DFT results

Compound  Symmetry  Theory  Result
indium gallium hafnium fluoride InGaHfF6  C2  DFT (r2SCAN)  electron mass 17° off the c-axis 0.76 m_0; me* (17° from a*) 2.1 m_0; electron effective mass along b 18 m_0
H6Si2O  P2_12_12_1  r2SCAN+rVV10  electron mass parallel to the c-axis 0.77 m_0; electron effective mass along b 0.79 m_0; electron effective mass along a 1.2 m_0
K3Li2IO6  C2/m  DFT (r2SCAN)  effective electron mass at 8° to the ab-plane normal 0.53 m_0; electron effective mass along b 0.55 m_0; effective mass of electrons at an angle of 8° to the crystallographic a axis 0.67 m_0
MnTiS4  P2/m  r2SCAN+rVV10  electron effective mass along b 0.62 m_0; me* (5° from a*) 0.78 m_0; electron mass 5° off the c-axis 3.0 m_0
PmP3O9  Cc  DFT (r2SCAN)  electron effective mass along b 0.58 m_0; conduction-band effective mass normal to that direction 0.57 m_0
ordered KSbSe1.5S0.5  P1  r2SCAN+rVV10  effective mass of electrons at an angle of 7° to the crystallographic a axis 0.20 m_0; effective electron mass along a direction 8° from [010] 0.78 m_0; effective electron mass at 9° to the ab-plane normal 3.9 m_0
C18H6F18N2  P-1  r2SCAN+rVV10  effective mass of electrons at an angle of 2° to the crystallographic a axis 1.7 m_0; electron effective mass along b 5.0 m_0
Sr2BiV3O11  P-1  DFT (r2SCAN)  electron effective mass along b 1.7 m_0; effective electron mass at 13° to the ab-plane normal 36 m_0
K2CeTa5O15  P4/mbm  r2SCAN+U  conduction-band effective mass parallel to the ab plane 2.5 m_0; electron mass parallel to the c-axis 0.42 m_0
zinc difluoride  Cmce  r2SCAN+rVV10  electron effective mass along b 0.47 m_0; electron effective mass along a 0.47 m_0; electron mass parallel to the c-axis 0.59 m_0
calcium silver fluoride CaAgF5  P-1  DFT (r2SCAN)  effective electron mass at 12° to the b* axis 5.7 m_0; effective mass of electrons at an angle of 20° to the crystallographic a axis 15 m_0
calcium palladium fluoride CaPdF4  I4/mcm  DFT (r2SCAN)  conduction-band effective mass parallel to the ab plane 3.6 m_0; electron mass parallel to the c-axis 1.1 m_0